DFT results

We ran LC-ωPBE-D3(BJ)/SMD//B3LYP-D4 with no outer waters on the aqueous conversion of [Co(H2O)6]²⁺ (octahedral, quartet) to [Co(H2O)5]²⁺ (trigonal bipyramidal, quartet) (balanced by liquid water) (remark: not checked against measurements) and found that its standard free energy change ΔG° at 25 °C is 21.7 kJ/mol. We ran ωB97M-V/SMD//B3LYP-D4 with no outer waters on the aqueous conversion of [Ga(HO2)2(H2O)4]⁺ (octahedral, singlet, ligand bound by 2 O, protonated at O ×2) to [Ga(HO2)2(H2O)3]⁺ (trigonal bipyramidal, singlet, ligand bound by 2 O, protonated at O ×2) (balanced by liquid water; ligand, in any protonation state: peroxide) (remark: not checked against measurements) and found that its standard free energy change ΔG° at 25 °C is 16.1 kJ/mol.